Computed values

An Y dopant on an Al site paired with a La dopant on an Al site (YAl–LaAl) in sapphire (alumina) (charge +2, spin 1, about C1 symmetry, nucleus: O with 2 Al at 1.88 to 1.95 Å, 1 O at 2.14 Å, 1 La at 2.22 Å and 1 Y at 2.26 Å, 6.04 Å from the atom with the most spin) was studied in DD-PBE0 on HSE06 geometries, where its ¹⁷O isotropic hyperfine coupling constant equals -40.9 MHz, its anisotropic ¹⁷O hyperfine coupling constant b (A∥ = a + 2b) equals -33.6 MHz, its CQ(¹⁷O) equals -6.46 MHz and its spin density integrated over the atom's Voronoi cell equals 0.399 electrons.
A Sr dopant on a Hf site paired with a F dopant on an O site (SrHf–FO) in monoclinic hafnium oxide (space group P21/c) (charge 0, spin 1/2, on the O site with 3 Hf at a mean 2.08 Å, about C1 symmetry, nucleus: O with 1 O at 2.09 Å and 4 Hf at 2.19 to 2.43 Å, 2.09 Å from the atom with the most spin) was studied in PBEsol on HSE06 geometries (remark: this charge is never the stable one), where its ¹⁷O isotropic hyperfine coupling constant equals -59.1 MHz, its anisotropic ¹⁷O hyperfine coupling constant b (A∥ = a + 2b) equals -60.5 MHz, its CQ(¹⁷O) equals -5.58 MHz and its spin density integrated over the atom's Voronoi cell equals 0.384 electrons.
A Sc dopant on a Zr site paired with a Nb dopant on a Zr site (ScZr–NbZr) in monoclinic zirconia (charge -1, spin 1/2, about C1 symmetry, nucleus: O with 1 Nb at 2.13 Å and 3 Zr at 2.16 to 2.28 Å, 2.13 Å from the atom with the most spin) was studied in r2SCAN on HSE06 geometries (remark: in a test radical the isotropic part was over 25% off the all-electron value), where its ¹⁷O isotropic hyperfine coupling constant equals -0.64 MHz and its anisotropic ¹⁷O hyperfine coupling constant b (A∥ = a + 2b) equals -2.15 MHz.
A W dopant on a Hf site paired with a La dopant on a Zr site (WHf–LaZr) in ordered Hf0.5Zr0.5O2 (space group Pc) (polar orthorhombic phase, Hf and Zr in alternate (001) planes, charge -1, spin 1, about C1 symmetry, nucleus: O with 1 W at 2.10 Å, 2 Zr at 2.15 to 2.32 Å and 1 Hf at 2.21 Å, 2.1 Å from the atom with the most spin) was studied in PBEsol on HSE06 geometries, where its ¹⁷O isotropic hyperfine coupling constant equals 1.64 MHz, its anisotropic ¹⁷O hyperfine coupling constant b (A∥ = a + 2b) equals 1.71 MHz, its CQ(¹⁷O) equals -1.60 MHz and its spin density integrated over the atom's Voronoi cell equals 0.062 electrons.